{"formula": "CdBr2 on In2Se3-down", "xc": "r2SCAN+rVV10 with HSE06 band edges", "remark": "this method failed a lab check: barrier for holes", "barrier height for holes going from In2Se3-down to CdBr2 [eV]": 2.41}
{"formula": "vertical MgCl2/BiITe heterostructure of monolayers", "xc": "r2SCAN+rVV10 with HSE06 band edges", "remark": "this method failed a lab check: barrier for holes", "barrier height for holes going from BiITe to MgCl2 [eV]": 3.43}
{"formula": "arsenene on Bi2Te2Se", "xc": "r2SCAN+rVV10 with HSE06 band edges", "remark": "this method failed a lab check: barrier for holes", "barrier height for holes going from Bi2Te2Se to arsenene [eV]": 0.0565}
{"formula": "vertical PtSeS/Mo0.75W0.25Te2 heterostructure of monolayers", "xc": "r2SCAN+rVV10 with HSE06 band edges", "remark": "this method failed a lab check: barrier for holes", "barrier height for holes going from Mo0.75W0.25Te2 to PtSeS [eV]": 1.57}